Simulation summary

| Compound | Symmetry | Method | Remark | Energy relative to the I-42m order [meV/atom] |
|---|---|---|---|---|
| monoclinic MgLi2SiS4 | C2, No. 5 | B3LYP | doubtful: it includes the strain energy of another functional's geometry | -13.03 |